Computed values

## LiCdGaS3 (Cc), P on S's site
the study of a defect (r2SCAN+rVV10, along one configuration coordinate) results
acceptor-related photoluminescence bandwidth (room temperature): 0.41 eV
defect Huang-Rhys factor S: 16.3

## ScAlSeS₂ (Cmc2₁, #36), point defect P_S
the study of a defect (r2SCAN+rVV10, along one configuration coordinate) results
remark: relaxed again to a b axis 8% shorter than its try's
acceptor-related photoluminescence bandwidth (room temperature): 0.44 eV
defect Huang-Rhys factor S: 20.0

## Li₄Zn₃S₅ (R3m, #160), point defect P_S
DFT (r2SCAN) results
acceptor-related photoluminescence bandwidth (room temperature): 0.48 eV

## LuSBr (Pmmn), P on S's site
the study of a defect (r2SCAN+rVV10, along one configuration coordinate) results
remark: relaxed again to a c axis 14% shorter than its try's
acceptor-related photoluminescence bandwidth (room temperature): 0.43 eV
defect Huang-Rhys factor S: 30.4

## Zn₂SnS₄ (I-4, #82), point defect Li_Zn
the study of a defect (r2SCAN, along one configuration coordinate) results
acceptor-related photoluminescence bandwidth (room temperature): 0.42 eV
defect Huang-Rhys factor S: 23.3

## Mg₃CdSe₄ (I-42m, #121), point defect As_Se
the study of a defect (r2SCAN+rVV10, along one configuration coordinate) results
acceptor-related photoluminescence bandwidth (room temperature): 0.38 eV
defect Huang-Rhys factor S: 15.1

## Ca₁₃Bi₃Se₄I₉ (R3, #146), point defect Na_Ca
the study of a defect (r2SCAN, along one configuration coordinate) results
acceptor-related photoluminescence bandwidth (room temperature): 0.38 eV
defect Huang-Rhys factor S: 29.7

## MgCdZn₂S₄ (I-4, #82), point defect P_S
the study of a defect (r2SCAN+rVV10, along one configuration coordinate) results
acceptor-related photoluminescence bandwidth (room temperature): 0.38 eV
defect Huang-Rhys factor S: 13.1

## La₃TaSe₃S₄ (P6₃, #173), point defect Ca_La
the study of a defect (r2SCAN, along one configuration coordinate) results
acceptor-related photoluminescence bandwidth (room temperature): 0.34 eV
defect Huang-Rhys factor S: 18.7

## delafossite LaCuO₂, point defect N_O
the study of a defect (r2SCAN, along one configuration coordinate) results
acceptor-related photoluminescence bandwidth (room temperature): 0.47 eV
defect Huang-Rhys factor S: 13.6

## Cu₂InGaTe₂Se₂ (C2, #5), point defect Sb_Te
the study of a defect (r2SCAN+rVV10, along one configuration coordinate) results
acceptor-related photoluminescence bandwidth (room temperature): 0.14 eV

## chalcopyrite copper aluminium ditelluride, point defect Ni_Cu
the study of a defect (r2SCAN+rVV10, along one configuration coordinate) results
acceptor-related photoluminescence bandwidth (room temperature): 0.23 eV
defect Huang-Rhys factor S: 9.0

## AgCuGaBS4 (Pc), P on S's site
r2SCAN+rVV10 results
acceptor-related photoluminescence bandwidth (room temperature): 0.22 eV

## MgCdS2 (Pna21), P on S's site
the study of a defect (r2SCAN+rVV10, along one configuration coordinate) results
acceptor-related photoluminescence bandwidth (room temperature): 0.38 eV
defect Huang-Rhys factor S: 14.8

## GaAl₂Te₃ (C2/m, #12), point defect Sb_Te
the study of a defect (r2SCAN+rVV10, along one configuration coordinate) results
acceptor-related photoluminescence bandwidth (room temperature): 0.30 eV
defect Huang-Rhys factor S: 14.1

## CaMgAl₂Te₂S₃ (P3m1, #156), point defect Be_Al
the study of a defect (r2SCAN+rVV10, along one configuration coordinate) results
acceptor-related photoluminescence bandwidth (room temperature): 0.35 eV
defect Huang-Rhys factor S: 7.9

## Li₂HgAl₂S₅ (C2, #5), point defect P_S
the study of a defect (r2SCAN, along one configuration coordinate) results
acceptor-related photoluminescence bandwidth (room temperature): 0.39 eV
defect Huang-Rhys factor S: 12.6

## Sr₂HfZrS₆ (P2₁/c, #14), point defect P_S
the study of a defect (r2SCAN, along one configuration coordinate) results
acceptor-related photoluminescence bandwidth (room temperature): 0.38 eV
defect Huang-Rhys factor S: 16.5

## LiAgCdAl₂S₅ (C222, #21), point defect Pd_Ag
the study of a defect (r2SCAN+rVV10, along one configuration coordinate) results
acceptor-related photoluminescence bandwidth (room temperature): 0.48 eV
defect Huang-Rhys factor S: 32.6

## tetragonal silicon(IV) sulfide, point defect Al_Si
the study of a defect (r2SCAN, along one configuration coordinate) results
acceptor-related photoluminescence bandwidth (room temperature): 0.41 eV
defect Huang-Rhys factor S: 10.0

## Cs2AgI3 (Pnma), Te on I's site
the study of a defect (r2SCAN+rVV10, along one configuration coordinate) results
acceptor-related photoluminescence bandwidth (room temperature): 0.34 eV
defect Huang-Rhys factor S: 41.6